| Formula | Symmetry | Case | Functional | Result |
|---|---|---|---|---|
| FeRh4ZnPb2 | P4/mmm | - | MACE-MPA-0 (machine-learned potential) | bulk modulus 150 GPa |
| CdGa4P4S | R3m | - | PBEsol | electron effective mass 0.14 electron masses |
| Ta2CrFe | P4/mmm | - | MACE-MPA-0 (machine-learned potential) | volume 14.5 Å³ per atom |
| AuNCO | Pm | constrained to the AgNCO lattice | GW (G0W0 from HSE06) | onset of strong absorption (10 per μm) 1.999 eV; reflectance at 589 nm 31.33 %; refractive index at 589 nm 3.396; extinction coefficient at 589 nm 0.676; refractive index at 193 nm 2.225; extinction coefficient at 193 nm 1.942 |
| hexagonal barium fluoride | - | - | WC | electron effective mass 0.60 electron masses |
| In5N3As2 | C2 | - | PBEsol | lowest optical phonon at the zone centre (negative if imaginary) 69.41 cm⁻¹ |
| ordered Cd0.125Mg0.375Zn0.5Se | P3m1 | - | r²SCAN+rVV10 | hole mass (harmonic mean over directions) 0.500 m_e |
| LaYGeN2O2 | P3m1 | - | PBEsol | volume 16.6 Å³ per atom |